First-principles data

Q: What does PBE give for In3GaP2As2 (space group Cm) (+1.6% biaxial strain in the (010) plane)?
A: The calculated band gap is 0.0 eV.